DFT results

Formula  Symmetry  System  Method  Result
rhombohedral InGa₃N₄  R3m, no. 160  under +1.5% shear between [11̄00] and [112̄0]  HSE  average nearest-neighbor distance 1.959 Å; smallest first-neighbour distance of indium 2.077 Å; maximum first-shell bond length around indium 2.162 Å
monoclinic InAlS₂  C2/c, no. 15  in the unit cell of InAlSe₂  GGA-PBEsol  average nearest-neighbor distance 2.461 Å; mean distance d_avg of the 2 nearest atoms from the S site 2.295 Å